Calculated properties

Formula  Space group  Case  Functional  Remark  Result
NbPd3Au5  Imm2  -  MS1  -  density of states within about 0.4 eV of the Fermi level 0.632 states/eV per atom
HfZr4CN4  I4mm  sulfur-on-nitrogen substitution (SN) (site 2 of 4), sublattice concentration 1/20  PBEsol  -  substitution energy 2.1 eV
Ti2GaC MAX phase  -  platinum-on-titanium substitution (PtTi), sublattice concentration 1/16  OFR2  -  density of states within about 0.4 eV of the Fermi level 0.462 states/eV per atom
Hf2Zr2TiSe10  Cm  -  rev-vdW-DF2  doubtful: it includes the strain energy of another functional's geometry  energy of formation -1.3 eV per atom
LaNi2Al5  Immm  (010) slab, 7.0 Å slab  PBEsol  -  work function 3.9 eV
Cs4Cl3Br  Pm-3m  sulfur-on-bromine substitution (SBr), sublattice concentration 1/4  r2SCAN  doubtful  largest spin moment on one atom 0.877 μB
USb2O6  C2/m  nanosheet, 2 monolayers  LDA  -  hole mass (harmonic mean over directions) 1.702 m_e
Ti3IrCo2  P-3m1  -  PBEsol  -  lattice constant a 4.241 Å; lattice constant c 10.38 Å